{"compound": "CaAlO(BO3)", "space_group": "Ccc2", "system": "(110) surface, ending in Ca over O and B, from the bulk band edges", "method": "r2SCAN meta-GGA", "ionization energy [eV]": 5.87}
{"compound": "calcium metaniobate (CaNb2O6)", "space_group": "No. 12", "system": "(10-1) slab, top layer O, then O and NbO, from the bulk band edges", "method": "r2SCAN meta-GGA", "ionization energy [eV]": 7.57}
{"compound": "Cs2Al2As2O7", "space_group": "Imm2", "system": "(010) surface, ending in Cs2O over AlO, from the bulk band edges", "method": "r2SCAN meta-GGA", "ionization energy [eV]": 3.95}
{"compound": "Rb2V3O8", "space_group": "No. 100", "system": "(100) slab, top layer O, then Rb, from the bulk band edges", "method": "HSE06 hybrid DFT", "ionization energy [eV]": 6.14}
{"compound": "HfSe2S", "space_group": "No. 11", "system": "(100) slab, top layer Se, then S, from the bulk band edges", "method": "r²SCAN+rVV10", "ionization energy [eV]": 5.40}
{"compound": "orthorhombic lanthanum borate", "system": "(100) slab, top layer BO3, then 2 La, from the bulk band edges", "method": "HSE06 hybrid DFT", "ionization energy [eV]": 7.04}
{"compound": "monoclinic lanthanum disulfide", "system": "(100) slab, top layer S, then La, from the bulk band edges", "method": "HSE06 hybrid DFT", "ionization energy [eV]": 5.98}
{"compound": "AsPO5", "space_group": "No. 19", "system": "(001) slab, top layer 2 O, then As, from the bulk band edges", "method": "HSE06 hybrid DFT", "ionization energy [eV]": 11.26}
{"compound": "Sr2FeSbO6", "space_group": "No. 87", "system": "(001) slab, top layer FeSbO4, then Sr2O2, from the bulk band edges", "method": "HSE06 hybrid DFT", "ionization energy [eV]": 6.44}
{"compound": "Y2CrS4", "space_group": "Pca21", "system": "(010) surface, ending in S (out of YCrS3) over YCrS2 (out of YCrS3) and Y, from the bulk band edges", "method": "r2SCAN meta-GGA", "ionization energy [eV]": 4.81}
{"compound": "thallium(I) fluoride (TlF)", "space_group": "No. 57", "system": "(201) slab, top layer Tl, then F, from the bulk band edges", "method": "r²SCAN+rVV10", "ionization energy [eV]": 5.95}
{"compound": "ordered ZnTe0.25Se0.75", "space_group": "No. 160", "system": "(11-20) slab, top layer Zn4TeSe3, then Zn4TeSe3, from the bulk band edges", "method": "HSE06 hybrid DFT", "ionization energy [eV]": 5.46}
{"compound": "BaHf2O5", "space_group": "No. 12", "system": "(100) slab, top layer O, then BaO, from the bulk band edges", "method": "r2SCAN meta-GGA", "ionization energy [eV]": 6.69}
{"compound": "cubic perovskite BTO", "system": "(110) slab, top layer a half-occupied layer of O, then BaTiO, from the bulk band edges", "method": "r2SCAN meta-GGA", "ionization energy [eV]": 6.20}
{"compound": "BaNi2S4", "space_group": "P21/m", "system": "(001) surface, ending in S over 2 S, from the bulk band edges", "method": "r2SCAN meta-GGA", "ionization energy [eV]": 6.11}
{"compound": "M-type gadolinium tantalate", "system": "(11-1) slab, top layer O, then Gd, from the bulk band edges", "method": "HSE06 hybrid DFT", "ionization energy [eV]": 6.57}
{"compound": "Ag2AlBS4", "space_group": "No. 82", "system": "(101) slab, top layer S, then B, from the bulk band edges", "method": "r2SCAN meta-GGA", "ionization energy [eV]": 6.25}
{"compound": "cubic perovskite cesium cadmium fluoride", "system": "(210) slab, top layer F (out of CdF2), then Cs (out of CsF) and CdF2, from the bulk band edges", "method": "HSE06 hybrid DFT", "ionization energy [eV]": 8.09}
{"compound": "MgH2Se2O8", "space_group": "No. 14", "system": "(001) slab, top layer a half-occupied layer of Mg, then O, from the bulk band edges", "method": "r2SCAN meta-GGA", "ionization energy [eV]": 9.17}
{"compound": "K2MnV2O7", "space_group": "No. 113", "system": "(001) slab, top layer 2 K, then 2 O, from the bulk band edges", "method": "HSE06 hybrid DFT", "ionization energy [eV]": 4.14}
{"compound": "ordered Mg0.75Hg0.25Te", "space_group": "No. 215", "system": "(210) slab, top layer Hg (out of MgHg), then a half-occupied layer of Te, a half-occupied layer of Mg and 2 Te, from the bulk band edges", "method": "HSE06 hybrid DFT", "ionization energy [eV]": 5.88}
{"compound": "double perovskite Ba2InSbO6", "system": "(100) slab, top layer O, then 2 Ba, from the bulk band edges", "method": "r2SCAN meta-GGA", "ionization energy [eV]": 4.15}
{"compound": "Ba4P2O", "space_group": "No. 139", "system": "(112) slab, top layer a half-occupied layer of Ba, then Ba, from the bulk band edges", "method": "r²SCAN+rVV10", "ionization energy [eV]": 2.32}
{"compound": "zinc manganite (ZnMn2O4)", "space_group": "No. 141", "system": "(101) slab, top layer a half-occupied layer of Mn, then Zn, from the bulk band edges", "method": "HSE06 hybrid DFT", "ionization energy [eV]": 4.97}